Computed values

Compound, System, Functional, Remark, Adsorption energy (negative if bound) [eV]
"PH3 adsorption complex on OH-covered amorphous SiO2, with 4.1 OH groups/nm²", "coverage 0.69 per nm², intact", RPBE-D3//r²SCAN+rVV10, "the same calculation in r2SCAN+rVV10 missed its lab check; one small patch, and a learned potential made the glass; the surface is metastable, as it has a lower form", -0.47
"adsorption system of AlBr3 on hydroxylated Al2O3(0001) (α phase), 15.3 bridging OH nm^-2", "coverage 0.73 per nm², intact", r²SCAN+rVV10, "not checked against measurements; counts from the monomer, though the vapour can be largely dimers", -2.98
"SiH(NMe2)3 adsorbed on Si(110), with one H on each top Si atom", "coverage 0.80 per nm², intact", rev-vdW-DF2//r²SCAN+rVV10, not checked against measurements, -0.51